Simulation summary

compound & space group & case & theory & lowest ω_opt(Γ) (< 0 if imaginary) [cm^-1] \\
\hline
Ga₄Te₂SeS & No. 156 & +2.4% isotropic strain within the (0001) plane & PET-MAD-S 1.6+D3(BJ) (machine-learned potential) & 21.38 \\